First-principles data

formula  space group  case  theory  remark  mean atomic volume [Å^3/atom]
Sn8S3Se3Te2  #6  -3% [100] uniaxial strain  optB88-vdW  -  30.2
H2TaSbS6  #146  -  DFT (LDA)  doubtful: it relaxed to a cell whose proportions differ from the given one's by over 8%  16.4